[r2SCAN] Ba2 Cu1 F6 (space group #139): splitting between the top valence band and the next same-spin band = 0.83 eV
[r2SCAN+U] β-iron(II) molybdate: splitting between the top valence band and the next same-spin band = 0.04 eV
[r2SCAN+rVV10] TlUH2F8 (space group P-1): splitting between the top valence band and the next same-spin band = 1.64 eV, absolute energy difference between the majority- and minority-spin VBMs = 1.64 eV
[r2SCAN+U] Mn5 O15 Y4 Zr1 (space group #1): splitting between the top valence band and the next same-spin band = 0.07 eV
[r2SCAN] CaRhF6 (space group C2/m): splitting between the top valence band and the next same-spin band = 0.00 eV
[r2SCAN] barium monoferrite (BaFe2S4): splitting between the top valence band and the next same-spin band = 0.20 eV
[r2SCAN] Ca3 Cu2 O6 Sr1 (space group #8): splitting between the top valence band and the next same-spin band = 0.12 eV
[r2SCAN+rVV10] C19H11Cl2MnN3 (space group #2): splitting between the top valence band and the next same-spin band = 0.01 eV, absolute energy difference between the majority- and minority-spin VBMs = 1.09 eV
[r2SCAN+U] Ag1 Cl6 Cr1 Na1 (space group #5): splitting between the top valence band and the next same-spin band = 0.04 eV
[r2SCAN+U] TlCoInF6 (space group C2/m): splitting between the top valence band and the next same-spin band = 0.11 eV
[r2SCAN] Rb4AgPu3O12 (space group Im-3m): splitting between the top valence band and the next same-spin band = 0.19 eV
[r2SCAN+rVV10] Li4MnSn2Se7 (space group Cc): splitting between the top valence band and the next same-spin band = 0.01 eV